According to r²SCAN, the (110) surface of magnesium niobium oxide Mg3Nb2O8 (space group No. 12) (top layer half a layer of Mg, then O, O, Mg and Nb) has an occupied surface-state energy relative to the VBM of 0.11 eV, an offset of the empty surface band minimum below the bulk CBM of 0.64 eV and an average surface stress (f_xx + f_yy)/2 (positive in tension) of -0.2 N/m.